Calculated properties

| Formula | Space group | System | Theory | Remark | Result |
|---|---|---|---|---|---|
| LaAu3Al3 | Pmmn | - | r2SCAN | - | electronic DOS in a window of about ±0.4 eV centered on the Fermi energy 0.388 states/eV per atom |
| CaCu4P2 | R-3m | Co substituting for Cu (6-fold site), 1 in 16 | r2SCAN | - | electronic DOS in a window of about ±0.4 eV centered on the Fermi energy 0.272 states/eV per atom |
| TiIrP | Pnma | neutral O interstitial, 24-atom cell | HSE06 | - | electronic DOS in a window of about ±0.4 eV centered on the Fermi energy 0.193 states/eV per atom |
| B2 RuAl | Pm-3m | Mo_Al, 1 in 16 | PBEsol | - | electronic DOS in a window of about ±0.4 eV centered on the Fermi energy 0.706 states/eV per atom |
| Ag4Cu | P4/mmm | Mg substituting for Ag (site 5 of 5), 6.25% Mg | BEEF-vdW | doubtful: differences from other cells or methods may come from unequal k-meshes, smearings or other settings | electronic DOS in a window of about ±0.4 eV centered on the Fermi energy 0.286 states/eV per atom |
| SrPdAuGa2 | Cmme | Cu substituting for Pd, 1 in 6 | HSE06 | - | electronic DOS in a window of about ±0.4 eV centered on the Fermi energy 0.384 states/eV per atom |
| InGaNSb | Pmn21 | - | r2SCAN+D4 | - | electronic DOS in a window of about ±0.4 eV centered on the Fermi energy 0.151 states/eV per atom |
| V2TiMoS8 | Pmm2 | - | r2SCAN+D3(BJ) | - | electronic DOS in a window of about ±0.4 eV centered on the Fermi energy 0.376 states/eV per atom; spin polarisation in the vicinity of the Fermi level 21.93 %; largest local spin magnetic moment μ_spin 0.886 Bohr magnetons |
| Mg4Rh7As6 | Im-3m | Mn_Mg, 1 in 8 | optB88-vdW | - | electronic DOS in a window of about ±0.4 eV centered on the Fermi energy 0.377 states/eV per atom; spin polarisation in the vicinity of the Fermi level -2.46 %; total spin magnetic moment of the cell 4.322 Bohr magnetons; largest local spin magnetic moment μ_spin 4.171 Bohr magnetons |
| Ti6NbMoC4 | R3m | neutral Nb_Ti (site 2 of 2), 24-atom cell | r2SCAN | - | electronic DOS in a window of about ±0.4 eV centered on the Fermi energy 0.681 states/eV per atom |
| Y2FeIr4P3 | P-4m2 | Ni_Fe, 1 in 4 | N12 | - | electronic DOS in a window of about ±0.4 eV centered on the Fermi energy 0.428 states/eV per atom; spin polarisation in the vicinity of the Fermi level 0.63 %; total spin magnetic moment of the cell 7.755 Bohr magnetons; largest local spin magnetic moment μ_spin 2.285 Bohr magnetons |
| NiSe | P63/m | - | LDA | - | electronic DOS in a window of about ±0.4 eV centered on the Fermi energy 0.685 states/eV per atom |
| MgPd4Zn3 | P4/mmm | Pb substituting for Mg, 12.5% Pb | r2SCAN | - | electronic DOS in a window of about ±0.4 eV centered on the Fermi energy 0.242 states/eV per atom |
| Sc5Ga3 | C2/m | - | r2SCAN+SOC | - | electronic DOS in a window of about ±0.4 eV centered on the Fermi energy 0.802 states/eV per atom |
| La3Se4 | I-43d | Ba_La, 1 in 12 | optB88-vdW | - | electronic DOS in a window of about ±0.4 eV centered on the Fermi energy 0.774 states/eV per atom |
| SrLaTi2O6 | I-42m | - | PBEsol | - | electronic DOS in a window of about ±0.4 eV centered on the Fermi energy 0.284 states/eV per atom |